First-principles data

Within r²SCAN+rVV10, ordered Mg0.5Hg0.25Cd0.25Se (#121) is found to have a mass density of 5.16 g/cm³, a signed distance to the hull of all other phases (positive above) of 23 meV per atom and a cohesive energy Ec of 3.01 eV atom⁻¹.
Within DD-r²SCANH with spin-orbit coupling, Ga2HgSe2 (#166) is found to have a calculated bandgap energy of 2.02 eV.
Within r²SCAN+U, Al4Ga3MnO12 (#2) is found to have a formation enthalpy of -2.73 eV atom⁻¹.
Within r2SCAN, Cu6La9Sr2BaN12 (#38) is found to have a shear modulus G of 52 GPa and an elastic modulus of 134 GPa.
Within r²SCAN+rVV10, InHfB (#12) is found to have a net spin moment of 0.00 μB per atom.
Within r2SCAN, Bi7As9O24 (#1) is found to have a mass density of 6.62 g/cm³, a signed distance to the hull of all other phases (positive above) of 6 meV per atom and a cohesive energy Ec of 4.08 eV atom⁻¹.
Zn3Li2Na2S5 (#160) was studied in r2SCAN, where its bulk modulus B0 equals 49 GPa.
In2Mg5 (#72) was studied in r²SCAN+rVV10, where its crystal elongation from the Wulff construction equals 1.02, its equilibrium morphology flatness equals 1.05, its percentage area of the main crystallographic form in the equilibrium habit equals 20 %, its average surface energy of the equilibrium crystal shape equals 0.78 J/m2, its formation energy of a 5 nm nanoparticle equals 0.023 eV atom⁻¹ and its Wulff crystal sphericity equals 0.96.
PaDyO4 (#123) was studied in r2SCAN, where its formation enthalpy equals -4.04 eV atom⁻¹.
Within r2SCAN, Ga4ZnBeIr6(113) surface (#99) is found to have a surface formation energy of 1.91 J/m2.
Within r2SCAN, Y4Pb2N3 (#166) is found to have a V/N of 19.4 Å³ per atom.
Within r2SCAN, K5Na24Cu (I-42m) is found to have a V/N of 42.1 Å³ per atom.
Within r2SCAN, Cu3Au-type Ir3Sc is found to have a V/N of 15.0 Å³ per atom.
Within r²SCAN+D4, Li3SbTe3 (#33) is found to have a V/N of 28.0 Å³ per atom.
A neutral vacant titanium site (Va_Ti) in Ti13Ca14H2O39 (#6) was studied in r²SCAN+U, where its net moment change per monovacancy (ΔM_vac) equals 0.00 Bohr magnetons.
Within r²SCAN, harmonic, AgMoO3 (Pm-3m) is found to have a lowest zone-centre optical mode frequency calculated with r2SCAN (negative if imaginary) of 96 cm^-1, a highest Γ-point phonon frequency without LO-TO splitting (r2SCAN) of 577 cm^-1, a lowest cell-doubling phonon frequency (r2SCAN, negative if imaginary) of -96 cm^-1, a largest-magnitude imaginary frequency in the r2SCAN phonon spectrum (shown as negative, 0 if none) of -96 cm^-1 and a maximum phonon frequency (r2SCAN) of 828 cm^-1.
Ni16Ge15Bi (#6) was studied in r2SCAN, where its V/N equals 13.7 Å³ per atom.
Zn5Te4Se (P3m1) was studied in r²SCAN+rVV10, where its shear modulus G equals 25 GPa and its elastic modulus equals 65 GPa.
Within r2SCAN, PdSr4Se3 (#166) is found to have a shear modulus G of 26 GPa and an elastic modulus of 66 GPa.
Within r2SCAN, Ti3Ge2Si2Se (#119) is found to have a V/N of 15.8 Å³ per atom.
Within r²SCAN+rVV10, BiIn2Te (#166) is found to have a formation enthalpy of -0.19 eV atom⁻¹.
Zr2Cu3NaO6 (#193) was studied in the study of doping limits (r²SCAN, against HSE06's band edges), where its p-type pinning level E_pin − E_VBM equals 0.29 eV and its n-type Fermi-level pinning position below the conduction band edge equals 1.79 eV.
SnTi11O24 (#162) was studied in r2SCAN, where its average surface energy of the equilibrium crystal shape equals 0.88 J/m2, its percentage area of the main crystallographic form in the equilibrium habit equals 88 %, its equilibrium morphology flatness equals 1.2, its crystal elongation from the Wulff construction equals 1, its Wulff crystal sphericity equals 0.91 and its formation energy of a 5 nm nanoparticle equals -3.081 eV atom⁻¹.
Within r2SCAN, W3VNi2Cu2O16 (#1) is found to have a formation enthalpy of -1.84 eV atom⁻¹.